{"compound": "trigonal CsFeS2O8", "space_group": "P-3", "system": "neutral vacant sulfur site, 36-atom supercell, elemental reference states", "method": "PBEsol", "remark": "not the ground state", "formation energy E_f [eV]": 8.11}
{"compound": "monoclinic AuInSn", "space_group": "Cm", "method": "r2SCAN", "a-axis length [angstrom]": 8.120, "lattice parameter b [angstrom]": 4.688, "cell parameter along the c axis [angstrom]": 15.63}
{"compound": "tetragonal LaMnIn5", "space_group": "P4/mmm", "system": "neutral vacant indium site (11-fold site), cell size N_atoms = 28", "method": "r2SCAN", "average outward breathing displacement of the defect's nearest neighbours [angstrom]": -0.047, "greatest distance moved by any host atom [angstrom]": 0.152}
{"compound": "cubic Ra2Sn", "space_group": "Fm-3m", "method": "PET-MAD-S 1.6 (machine-learned potential)", "remark": "without LO-TO splitting", "highest optical phonon frequency at Γ [1/cm]": 80}
{"compound": "tetragonal Y2Pd2Al(100) surface", "space_group": "P4/mbm", "system": "11.1 Å thick layer", "method": "r2SCAN", "specific surface energy [J m⁻²]": 1.44}
{"compound": "tetragonal Ag2SbAlTe4", "space_group": "I-4", "method": "r2SCAN", "calculated largest Eg near the Fermi energy [eV]": 0.905, "calculated electronic gap between occupied and empty levels [eV]": 0.905}
{"compound": "tetragonal Sc2Ti2Sn2O", "space_group": "I4/mmm", "method": "HISS", "electronic density of states near the Fermi level (within about 0.4 eV) [states/eV per atom]": 0.656}
{"compound": "Ti2CrCN2", "space_group": "Immm", "method": "HSE06", "electronic density of states near the Fermi level (within about 0.2 eV) [states/eV per atom]": 0.153, "degree of spin polarisation around EF [%]": -43.71, "maximum local spin moment [Bohr magnetons]": 2.458}
{"compound": "trigonal Pb2SnSTe2", "space_group": "P-3m1", "system": "selenium atom occupying a sulfur lattice site, site fraction 1/4", "method": "HSE06", "calculated largest Eg near the Fermi energy [eV]": 0.629, "calculated electronic gap between occupied and empty levels [eV]": 0.629}
{"compound": "rhombohedral Al4Zr2C5", "space_group": "R-3m", "method": "HSE06", "electronic density of states near the Fermi level (within about 0.4 eV) [states/eV per atom]": 0.111}
{"compound": "cubic TiAuCuIn(110) surface", "space_group": "F-43m", "system": "6.8 Å thick layer", "method": "PBEsol", "specific surface energy [J m⁻²]": 1.34}
{"compound": "RuIrCo", "space_group": "I4mm", "system": "neutral Ru-on-Ir antisite, 27-atom cell", "method": "r2SCAN", "electronic density of states near the Fermi level (within about 0.4 eV) [states/eV per atom]": 1.045, "degree of spin polarisation around EF [%]": -14.06}
{"compound": "K2UF6", "space_group": "P-62m", "system": "neutral H interstitial, 27-atom cell, from the pure elements", "method": "PBEsol", "formation energy E_f [eV]": 1.31}
{"compound": "orthorhombic CdZn2SeTe2", "space_group": "C222", "system": "neutral vacant selenium site, cell size N_atoms = 24", "method": "HSE06", "calculated electronic gap between occupied and empty levels [eV]": 0.000}
{"compound": "cubic Ir2AuTe4", "space_group": "Fd-3m", "system": "iodine atom occupying a tellurium lattice site, site fraction 1/32", "method": "HSE06", "electronic density of states near the Fermi level (within about 0.4 eV) [states/eV per atom]": 0.300}
{"compound": "hexagonal Zn3SeTe2(10-10) surface", "space_group": "P6_3mc", "system": "3.6 Å thick layer", "method": "PET-OMat-S (machine-learned potential)", "specific surface energy [J m⁻²]": 0.18}
{"compound": "monoclinic Ag2CdP2S6", "space_group": "C2/c", "method": "r²SCAN+D3(BJ)", "harmonic mean of the directional hole effective masses [m₀]": 1.151}
{"compound": "Zn4HgSeTe4", "space_group": "P1", "method": "r2SCAN", "mass per unit volume [g/cm^3]": 6.115, "average distance from each atom to its closest neighbor [angstrom]": 2.580, "a-axis length [angstrom]": 6.121, "lattice parameter b [angstrom]": 7.469, "cell parameter along the c axis [angstrom]": 7.489, "mean nearest-neighbour (NN) distance of zinc for a coordination number of 4 [angstrom]": 2.615}
{"compound": "Ca2IrPdZn", "space_group": "Imm2", "system": "(100) surface, 8.3 Å film", "method": "r²SCAN-L", "remark": "doubtful", "electronic density of states near the Fermi level (within about 0.2 eV) [states/eV per atom]": 0.410}
{"compound": "monoclinic Ta4W4Mo3", "space_group": "C2/m", "method": "HSE06", "calculated bandgap energy [eV]": 0.00}
{"compound": "Hf2RhAl3", "space_group": "R-3m", "method": "r2SCAN", "ΔHf [eV per atom]": -0.75}
{"compound": "Mg3Ge2", "space_group": "P43212", "method": "PBEsol", "electronic density of states near the Fermi level (within about 0.4 eV) [states/eV per atom]": 0.325}
{"compound": "Sc2InAlN4", "space_group": "P4/mmm", "system": "(110) surface, 8.9 Å film", "method": "r²SCAN+D3(BJ)-ATM", "CBM depth below vacuum [eV]": 3.11}
{"compound": "triclinic TiS2I2", "space_group": "P-1", "system": "2D sheet, 2L", "method": "rVV10", "ionization potential (IP) [eV]": 5.91}